Calculated properties

the transition structure for gas-phase silyl-group transfer between NiCl2 and SiH4 to form Ni(SiH3)Cl and HCl (triplet path) was studied in ωB97X-D3(BJ), where its bond-forming H···Cl distance equals 1.43 Å and its Mayer bond order (MBO) of the H–Cl bond being formed equals 0.59. Within ωB97X-D3(BJ), the activated complex in the gas-phase protolytic reaction between Al(CH3)2Cl and HCOOH that yields Al(HCOO)(CH3)2 and HCl (singlet path) is found to have a bond-forming H···Cl distance of 1.30 Å and a Mayer bond order (MBO) of the H–Cl bond being formed of 0.91. the transition state of the gas-phase reaction MoCl5 + cyclo[NHSiH2NHSiH2] → Mo(cyclo[NSiH2NHSiH2])Cl4 + HCl (doublet path; second reactant: a molecular model of a silazane ring of two Si; surface modeled: silicon nitride) was studied in ωB97X-D3(BJ), where its bond-forming H···Cl distance equals 1.44 Å and its Mayer bond order (MBO) of the H–Cl bond being formed equals 0.67. the gas-phase adduct of PtCl2(CO)2 with HCOOH preceding protonolysis to Pt(HCOO)Cl(CO)2 and HCl (singlet) was studied in ωB97X-D3(BJ), where its distance between the H and Cl atoms that become bonded in the reaction equals 2.23 Å and its Mayer bond order of the new H–Cl bond made by the reaction equals 0.11. Within ωB97X-D3(BJ), the reactant-complex minimum on the gas-phase potential energy surface for the protolysis MoCl4 + (CH3)3CNH2 → Mo((CH3)3CNH)Cl3 + HCl (triplet) is found to have a distance between the H and Cl atoms that become bonded in the reaction of 2.61 Å and a Mayer bond order of the new H–Cl bond made by the reaction of 0.00. the transition state of the gas-phase protolysis NbCl5 + HI → NbCl4I + HCl (singlet path) was studied in ωB97X-D3(BJ), where its bond-forming H···Cl distance equals 1.64 Å and its Mayer bond order (MBO) of the H–Cl bond being formed equals 0.35. the reactant complex of the gas-phase reaction HfCpCl3 + Si(OH)2(OSiH3)2 → Hf(OSi(OH)(OSiH3)2)CpCl2 + HCl (singlet; second reactant: a molecular model of a geminal silanol; surface modeled: silica) was studied in ωB97X-D3(BJ), where its distance between the H and Cl atoms that become bonded in the reaction equals 2.35 Å and its Mayer bond order of the new H–Cl bond made by the reaction equals 0.06. Within ωB97X-D3(BJ), the transition structure for gas-phase silyl-group transfer between SiCl4 and SiH4 to form SiH3SiCl3 and HCl (singlet path) is found to have a bond-forming H···Cl distance of 1.68 Å and a Mayer bond order (MBO) of the H–Cl bond being formed of 0.30. Within ωB97X-D3(BJ), the transition state of the gas-phase protolysis TiCl4 + H2O2 → Ti(OOH)Cl3 + HCl (singlet path) is found to have a bond-forming H···Cl distance of 1.47 Å and a Mayer bond order (MBO) of the H–Cl bond being formed of 0.60. Within ωB97X-D3(BJ), the reactant complex of the gas-phase reaction SiCl3(CH2CH2CH3) + Si(OOH)(OSiH3)3 → Si(OSiH3)3(OOSiCl2(CH2CH2CH3)) + HCl (singlet; second reactant: a molecular model of a hydroperoxide; surface modeled: silica) is found to have a distance between the H and Cl atoms that become bonded in the reaction of 2.69 Å and a Mayer bond order of the new H–Cl bond made by the reaction of 0.03. Within ωB97X-D3(BJ), the transition structure for gas-phase silyl-group transfer between RhCl(CO)2 and SiH2Cl2 to form Rh(SiHCl2)(CO)2 and HCl (singlet path, step 1 of 2) is found to have a distance between the H and Cl atoms that become bonded in the reaction of 2.55 Å and a Mayer bond order of the new H–Cl bond made by the reaction of 0.02. the reactant-side complex on the gas-phase pathway from HfCl4 + Si(OH)2(OSiH3)2 to Hf(OSi(OH)(OSiH3)2)Cl3 + HCl (singlet; second reactant: a molecular model of a geminal silanol; surface modeled: silica) was studied in ωB97X-D3(BJ), where its distance between the H and Cl atoms that become bonded in the reaction equals 2.74 Å and its Mayer bond order of the new H–Cl bond made by the reaction equals 0.00.